Calculated properties

With r2SCAN-D4//ωB97X-D3(BJ), we obtain for the gas-phase dissociative electron attachment e⁻ + ScCl3(OMe2) → ScCl2(OMe2)⁻ (as loosely held pieces) + Cl (remark: not checked against measurements; another form is lower in this method) a thermochemical threshold energy at 0 K of 5.14 eV.
With r2SCAN+rVV10, we obtain for a single Nb adatom on Al(100) (remark: this method missed its lab check on metal adatoms; probably depends on the cell's size; functionals disagree on its spin; one such structure, met by chance) an adsorption energy from the free atom, once it has entered or rearranged the surface of -6.643 eV.
With r²SCAN, we obtain for an In atom (bonded to 5 O; to 6 O without the defect; 3.66 Å from the defect) at interstitial H (charge -1; as H on metal; nearest metals In at 1.8 Å, In at 2.8 Å, Zn at 2.9 Å, Ga at 3.2 Å and In at 3.2 Å) in In-Ga-Zn oxide (amorphous, 10:1:1 metal atomic ratio) (remark: such values missed their lab check, which had only other elements; a learned potential made the glass; usually not the lowest form at this charge; includes a lasting rearrangement of the glass) a quadrupole coupling C_Q of ¹¹⁵In of -213 MHz and a field-gradient asymmetry η of 0.69.
With rev-vdW-DF2, we obtain for Sc in place of one Ni atom in the top plane of the Ni-terminated δ-Ni2Si(100) surface (axes b < a < c) (remark: this method missed its lab check on pure metals) a segregation energy (from the like site 4.4 Å deep, negative if this site is favored) of -1.10 eV.
Calculations on an O atom (bonded to 3 In; to 3 In and 1 Zn without the defect; 3.74 Å from the defect) at an O vacancy (charge +2; the missing O was bonded to 1 In and 2 Zn; nearest metals In at 2.2 Å, Zn at 2.3 Å, Zn at 2.5 Å, In at 3.2 Å and In at 3.7 Å) in amorphous In-Zn oxide (In:Zn = 5:1) with LAK on r2SCAN geometries (remark: such values missed their lab check; a learned potential made the glass) yield a quadrupole coupling C_Q of ¹⁷O of 4.96 MHz.
Calculations on GB diffusion of F in fcc Rh, Σ9 (114)[1-10] symmetric tilt boundary with GGA-PBEsol (remark: the same calculation in r2SCAN missed its lab check) yield a segregation energy from its most stable site in bulk Rh (negative if bound) of -0.88 eV.
Calculations on gaseous Ga(O2CH)3 (name: tris(formato)gallium) with G0W0@ωB97X-D3(BJ)//ωB97X-D3(BJ) (remark: not checked against measurements) yield a binding energy of occupied level 8 (counted from the highest, with levels of like energy grouped) of 16.6 eV, a binding energy of occupied level 9 (counted from the highest, with levels of like energy grouped) of 17.4 eV, a binding energy of occupied level 10 (counted from the highest, with levels of like energy grouped) of 17.7 eV, a binding energy of occupied level 11 (counted from the highest, with levels of like energy grouped) of 20.9 eV, a binding energy of occupied level 12 (counted from the highest, with levels of like energy grouped) of 21.6 eV and a binding energy of occupied level 13 (counted from the highest, with levels of like energy grouped) of 27.3 eV.
With RPBE, we obtain for interstitial H at the Σ5 (310)[001] symmetric tilt grain boundary in fluorite NiSi2 (one solute atom per 0.92 nm²) (remark: not checked against measurements; the fracture surfaces are metastable; the cut leaves faces that lie above the crystal's plain ones) a Rice-Wang change in the work of separation per solute atom (negative if embrittling) (solute at its most stable site on either fracture surface) of -1.00 eV.
Calculations on O-site N near the a-Al2O3/a-InGaZn4O7 interface (z = 2.2 Å into a-InGaZn4O7 (z = 0 at interface 1), bonding neighbors: 4 Zn) with r²SCAN (remark: one site in one model; includes a wider rearrangement of the stack; not converged with the cell's size; the same calculation in HSE06 missed its lab check) yield an effective correlation energy U (charge +4) of 0.25 eV, an effective correlation energy U (charge +3) of -0.15 eV, an effective correlation energy U (charge +2) of 0.26 eV and an effective correlation energy U (charge +1) of -0.56 eV.
With PBEsol on HSE06 geometries, we obtain for a Si vacancy (charge +1; spin moment 1 μB; 2.1 Å into the Si from the interface; nearest its centre are Si at 1.3 Å, Si at 2.0 Å and O at 2.2 Å) in a stack of (001)Si/SiO2 structure at 1.5% equibiaxial compressive strain (remark: atoms' shifts narrowly missed their lab check; one small model of the interface) an initial-state Si 2p binding-energy shift caused by the defect (one atom 4.0 Å from the defect's centre, the 3rd highest in value of 3 sorts there) of 0.21 eV, an initial-state Si 2p binding-energy shift caused by the defect (one atom 4.0 Å from the defect's centre, the 2nd highest in value of 3 sorts there) of 0.31 eV, an initial-state Si 2p binding-energy shift caused by the defect (one atom 4.0 Å from the defect's centre, the highest in value of 3 sorts there) of 0.40 eV and an initial-state Si 2p binding-energy shift caused by the defect (one atom 4.1 Å from the defect's centre) of 0.17 eV.
With PBEsol ΔSCF on HSE06 geometries, we obtain for an O atom (bonded to 2 Si at 1.64 to 1.70 Å with an angle of 152°; 2.5 Å from the defect's centre; 2.7 Å into the amorphous Si4O5N2 from the interface) at an O vacancy with added F (charge +1; 0.3 Å into the amorphous Si4O5N2 from the interface) in a stack of Si4O5N2 film on the Si(001) substrate (remark: atoms' shifts narrowly missed their lab check; one small model of the interface) a core-level O 1s binding-energy shift (relative to the mean line inside the amorphous Si4O5N2 without the defect) of 0.96 eV, an initial-state part of the O 1s shift (relative to the mean line inside the amorphous Si4O5N2 without the defect) of 1.28 eV and a final-state (screening) part of the O 1s shift (relative to the mean line inside the amorphous Si4O5N2 without the defect) of -0.32 eV.
With LAK on r2SCAN geometries, we obtain for a Zn atom (bonded to 5 O; to 4 O without the defect; 3.52 Å from the defect) at an O vacancy holding one H (charge -1; as H on metal; the missing O was bonded to 2 In and 1 Zn; nearest metals In at 1.5 Å, In at 1.8 Å, Zn at 2.1 Å, Ga at 3.3 Å and Zn at 3.5 Å) in amorphous InGaZnO4 of low density (5.24 g/cm³) (remark: such values missed their lab check; a learned potential made the glass; it may ionize in a larger cell; metals trap two of the electrons, and in HSE06 such forms are almost never as stable as charge +1) a quadrupole coupling C_Q of ⁶⁷Zn of -24.2 MHz.
With HISS, we obtain for the nitrogen-hydrogen pair (N(O)–H(i)) in monoclinic Ga2O3 (3-fold Ga-coordinated O site, mean distance 1.91 Å, total magnetic moment 1 μB for q = +3 and 0 μB for q = +2, metastable configuration for q = +2) (remark: the pair isn't bound at some charges) a mass-weighted displacement ΔQ between the charge states (+3/+2) of 4.38 amu^½ Å and a largest displacement of an atom between the charge states (+3/+2) of 0.43 Å.
Calculations on Mg_4 on clean InP(110) (most favorable adsorption geometry found, cluster unreacted with the surface) with HSE06+D3(BJ)//r2SCAN+rVV10 (remark: the same calculation in r2SCAN+rVV10 missed its lab check; the intact adatom is only metastable; a much lower form may have been missed; rests on an intact structure that is metastable against reacting with the surface; the flat form isn't level) yield a binding energy per atom against isolated adatoms (positive if bound) of -0.17 eV.
Calculations on a Ga atom (bonded to 5 O; 3.25 Å from the defect) at an O vacancy holding two H (charge 0; as two H on metals; the missing O was bonded to 4 Zn; nearest metals Zn at 1.6 Å, Zn at 1.8 Å, Zn at 2.3 Å, Zn at 2.6 Å and Zn at 3.4 Å) in a-Ga-Zn-O (cation ratio Ga:Zn = 1:2) with LAK on r2SCAN geometries (remark: such values missed their lab check; a learned potential made the glass) yield a quadrupole coupling C_Q of ⁷¹Ga of 26.4 MHz.
With B3LYP-D4/C-PCM, we obtain for HF attack on a Sc(OH)F(H2O)-OSc(OH)2(H2O) cluster representing Sc2O3 with Sc–O bond rupture in aqueous medium (extra explicit waters: 3, etchant: 1 M, path: new group binds to the metal first) (remark: this method missed its lab check; the metal has fewer neighbors than in many solids, so may react far more easily than its film; the metal may hold too few waters; ωB97M-V's barriers on metals are below measured ones; forms with a further bridge, which can be much lower, were left out) a Gibbs energy rise at 25 °C (between the two points that set ωB97M-V's barrier) of 43.7 kJ/mol.